Computed values

Task: estimate the B2GP-PLYP-D3(BJ)//ωB97X-D3(BJ) result for the Si$_2$H$_3$ + H⁺ + 2e⁻ channel in the electron ionization of gas-phase Si$_2$H$_4$ (parent molecule: disilene) (remark: not checked against measurements).
Answer: reaction threshold energy from thermochemistry at 0 K 16.89 eV

Q: What does PBE0-D3(BJ)//ωB97X-D3(BJ) give for the gas-phase dissociative electron attachment e⁻ + SiH2Et → SiHEt + H⁻ (remark: not checked against measurements)?
A: The reaction threshold energy from thermochemistry at 0 K is 2.35 eV.

Task: estimate the ωB97M-V//ωB97X-D3(BJ) result for dissociative electron attachment to gas-phase GaBr$_2$I yielding GaBrI⁻ + Br (remark: not checked against measurements).
Answer: reaction threshold energy from thermochemistry at 0 K 0.16 eV

Q: What does B2GP-PLYP-D3(BJ)//ωB97X-D3(BJ) give for the electron-attachment-induced cleavage of vapor-phase SiHFI into neutral SiFI and the atomic hydrogen anion (remark: not checked against measurements)?
A: The reaction threshold energy from thermochemistry at 0 K is 1.43 eV.

Q: What does PBE0-D3(BJ)//ωB97X-D3(BJ) give for the gas-phase dissociative ionization e⁻ + Nb(NtBu)Br → Nb(NtBu) + Br⁺ + 2 e⁻ (remark: not checked against measurements)?
A: The reaction threshold energy from thermochemistry at 0 K is 15.79 eV.

Q: What does B2GP-PLYP-D3(BJ)//ωB97X-D3(BJ) give for the gas-phase dissociative ionization e⁻ + InF3(NHMe2) → InF2(NHMe2)⁺ + F + 2 e⁻ (remark: not checked against measurements)?
A: The reaction threshold energy from thermochemistry at 0 K is 12.03 eV.

Q: What does ωB97M-V//ωB97X-D3(BJ) give for the electron-attachment-induced cleavage of vapor-phase SbClBr into neutral SbBr and the atomic chlorine anion (remark: not checked against measurements)?
A: The reaction threshold energy from thermochemistry at 0 K is -0.39 eV.

Task: estimate the r2SCAN-D4//ωB97X-D3(BJ) result for the gas-phase dissociative electron attachment e⁻ + cyclopentanone → C5H7O⁻ (SMILES O=C1[CH]CCC1) + H (remark: not checked against measurements).
Answer: reaction threshold energy from thermochemistry at 0 K 2.20 eV